We ran r2SCAN+rVV10 on Mo(CO)6 adsorbed on a full inhibitor layer of 1-hexyne (bound by BuCCH → C6H9* + ½ H2; 5.6 per nm²), less one molecule per cell, on bare TiN(100) (1.78 nm² cell) and found that its shortest distance from the molecule's O to an inhibitor's H is 2.58 Å, its Δz of the precursor's Mo from the undisturbed layer's top heavy atom, positive above it is 1.3 Å and its net molecular charge in the adsorbed state (Bader partitioning) is -0.03 e.